Simulation summary

## YIn$_{3}$B$_{4}$O$_{12}$ (space group #155), at 16 GPa
PBEsol results
remark: doubtful
hole mass (harmonic mean over directions): 2.149 m_e

## B$_{7}$N$_{3}$Sb$_{2}$As$_{2}$ (space group #1)
PBEsol+D3 results
calculated band gap: 1.22 eV

## cesium potassium manganese selenide (CsK$_{2}$MnSe$_{4}$) (space group #121)
HSE06 results
volume: 37.9 Å³ per atom

## UCo$_{4}$In intermetallic (space group #216)
optB86b-vdW+SOC results
net moment: 0.06 μB per atom

## LaLuPBi (space group R3m)
MACE-MPA-0 (machine-learned potential) results
volume: 28.4 Å³ per atom

## CsMg3ZnPAs2 (space group Pmm2), -0.5% biaxial strain in the (010) plane
r²SCAN+rVV10 results
mean electron mass: 0.31 electron masses

## ScTi$_{4}$Tl$_{5}$ intermetallic (space group #123)
r2SCAN results
remark: doubtful: it includes the strain energy of another functional's geometry
energy of formation: -0.04 eV per atom

## CO$_{2}$ (space group #60), at 1.5 GPa
DD-r²SCANH results
calculated band gap: 11.79 eV

## lithium strontium copper oxide (LiSr$_{2}$CuO$_{4}$) (space group #123)
HSE06 results
mean electron mass: 1.12 electron masses

## Co$_{3}$AgAl$_{4}$ intermetallic (space group #156), constrained to the Co$_{3}$CuAl$_{4}$ lattice
rVV10 results
net moment: 0.37 μB per atom

## GaPbBi2 (space group Fm-3m)
AM05 results
remark: doubtful
density of states within about 0.2 eV of the Fermi level: 0.659 states/eV per atom
mean Fermi velocity: 9.361 10⁵ m/s

## PdCdIn4 (space group P4/mmm)
r2SCAN results
energy of formation: -0.23 eV per atom